1. VCoSi (space group F-43m), +3% biaxial strain in the (001) plane, other dimensions held: DFT-PBEsol wavenumber of the lowest-lying optical phonon at the Brillouin zone centre (negative if imaginary) 266.9 cm^-1
2. lithium bismuthate (LiBiO3) (space group P21/c, monoclinic), same cell size and shape as LiNbO3: DFT-PBEsol wavenumber of the lowest-lying optical phonon at the Brillouin zone centre (negative if imaginary) 52.68 cm^-1
3. AlAuCu2 (space group F-43m, cubic): PET-MAD-S 1.6 (machine-learned potential) wavenumber of the lowest-lying optical phonon at the Brillouin zone centre (negative if imaginary) 112.5 cm^-1
4. AlGaIn4As6 (space group P3m1, trigonal): PET-OMAD-S (machine-learned potential) wavenumber of the lowest-lying optical phonon at the Brillouin zone centre (negative if imaginary) 28.49 cm^-1